Calculated properties

1. aqueous-phase Si–O bond-breaking reaction between H3PO4 and Si(OH)3-OH, 6 additional explicit water molecules, 1 M etchant, associative mechanism: r2SCAN-D4/SMD//B3LYP-D4 (remark: this method missed its lab check) Gibbs energy of the reactant complex relative to the separated reactants (25 °C) 13.3 kJ/mol, Gibbs energy of the first transition state relative to the separated reactants (Si-O forms, 25 °C) 58.9 kJ/mol, Gibbs energy of the first intermediate relative to the separated reactants (adduct, 25 °C) 49.1 kJ/mol, Gibbs energy of the second transition state relative to the separated reactants (H transfer, 25 °C) 53.6 kJ/mol, Gibbs energy of the second intermediate relative to the separated reactants (adduct, 25 °C) 50.0 kJ/mol, Gibbs energy of the third transition state relative to the separated reactants (Si-O breaks, 25 °C) 58.3 kJ/mol
2. H3PO4 attack on cluster-modeled low-k organosilicate (Si(OSiH3)2(OH)-CH3) in water with Si-C bond rupture, direct reaction in 1 M etchant without forming an adduct, 3 extra explicit solvent waters: r2SCAN-D4/SMD//B3LYP-D4 (remark: this method missed its lab check) Gibbs energy of the reactant complex relative to the separated reactants (25 °C) 21.1 kJ/mol, Gibbs energy of the transition state relative to the separated reactants (Si-O forms, Si-C breaks and 3 H transfers, 25 °C) 172.9 kJ/mol, Gibbs energy of the product complex relative to the separated reactants (25 °C) -73.9 kJ/mol
3. HF2⁻ attack on the Ge-Ge bond of Ge(OGeH3)3-GeH3 in aqueous solution (cluster model of native-oxide-covered germanium), 3 additional explicit water molecules, 1 M etchant, associative mechanism: ωB97M-V/C-PCM//B3LYP-D4 (remark: this method missed its lab check) Gibbs energy of the reactant complex relative to the separated reactants (25 °C) 32.8 kJ/mol, Gibbs energy of the first transition state relative to the separated reactants (Ge-F forms, 25 °C) 58.7 kJ/mol, Gibbs energy of the first intermediate relative to the separated reactants (adduct, 25 °C) 26.7 kJ/mol, Gibbs energy of the second intermediate relative to the separated reactants (with the bond broken and a new group on the center, 25 °C) 131.9 kJ/mol, Gibbs energy of the third transition state relative to the separated reactants (H transfer, 25 °C) 133.6 kJ/mol, Gibbs energy of the product complex relative to the separated reactants (25 °C) -12.5 kJ/mol
4. OH⁻ attack on an Al(NH2)2(NH3)-NHAl(NH2)2(NH3) cluster representing AlN with Al–N bond rupture in aqueous medium, extra explicit H2O: 3, etchant: 1 mol/L, reaction type: hydrolysis: ωB97M-V/SMD//B3LYP-D4 (remark: this method missed its lab check; a structure keeps a stray imaginary mode; includes the metal's uptake of water; the metal may hold too few waters; forms with a further bridge, which can be much lower, were left out) Gibbs energy of the reactant complex relative to the separated reactants (25 °C) -128.1 kJ/mol
5. the aqueous cleavage of the Si-O bond of Si(OSiH3)(OH)2-OSiH3 (a cluster model of SiO2) by F⁻, 6 further explicit waters, etchant at 1 mol/L, associative path: LC-ωPBE-D3(BJ)/SMD//B3LYP-D4 (remark: this method missed its lab check) Gibbs energy of the reactant complex relative to the separated reactants (25 °C) 8.0 kJ/mol, Gibbs energy of the first transition state relative to the separated reactants (Si-F forms, 25 °C) 34.2 kJ/mol, Gibbs energy of the intermediate relative to the separated reactants (adduct, 25 °C) 22.9 kJ/mol, Gibbs energy of the second transition state relative to the separated reactants (Si-O breaks, 25 °C) 68.0 kJ/mol, Gibbs energy of the product complex relative to the separated reactants (25 °C) 25.0 kJ/mol
6. rupture of the silicon–oxygen bond of the low-k organosilicate model compound Si(CH3)(OH)2-OSiH3 by the combined action of H3PO4 and H3O⁺ in an aqueous medium, reactants plus 3 explicit H2O, preformed etchant complex conc. 1 M, associative mechanism: r2SCAN-D4/SMD//B3LYP-D4 (remark: this method missed its lab check) Gibbs energy of the reactant complex relative to the separated reactants (25 °C) 17.0 kJ/mol, Gibbs energy of the first transition state relative to the separated reactants (Si-O forms and H transfer, 25 °C) 75.8 kJ/mol, Gibbs energy of the intermediate relative to the separated reactants (adduct, 25 °C) 70.9 kJ/mol, Gibbs energy of the second transition state relative to the separated reactants (Si-O breaks and H transfer, 25 °C) 76.6 kJ/mol, Gibbs energy of the product complex relative to the separated reactants (25 °C) 33.3 kJ/mol
7. oxidation of the Si-Si bond in the silicon cluster model SiH(SiH3)F-SiH3 by aqueous H2O2/HF, 3 additional explicit water molecules, 1 M preassociated etchant, stepwise oxidation: ωB97M-V/SMD//B3LYP-D4 (remark: this method missed its lab check; a structure keeps a stray imaginary mode) Gibbs energy of the reactant complex relative to the separated reactants (25 °C) 19.3 kJ/mol
8. HF2⁻(aq) with NH4⁺(aq) cleaving the Si-Si bond of SiF-Si at a corner of a ten-atom silicon cluster capped with H modelling a (111) surface, reactants plus 3 explicit H2O, preformed etchant complex conc. 1 M, associative mechanism: ωB97M-V/C-PCM//B3LYP-D4 (remark: this method missed its lab check) Gibbs energy of the reactant complex relative to the separated reactants (25 °C) 41.7 kJ/mol, Gibbs energy of the first transition state relative to the separated reactants (Si-F forms and H transfer, 25 °C) 64.0 kJ/mol, Gibbs energy of the first intermediate relative to the separated reactants (adduct, 25 °C) 46.4 kJ/mol, Gibbs energy of the second intermediate relative to the separated reactants (with the bond broken and a new group on the center, 25 °C) 77.0 kJ/mol, Gibbs energy of the third transition state relative to the separated reactants (2 H transfers, 25 °C) 89.5 kJ/mol, Gibbs energy of the product complex relative to the separated reactants (25 °C) -78.1 kJ/mol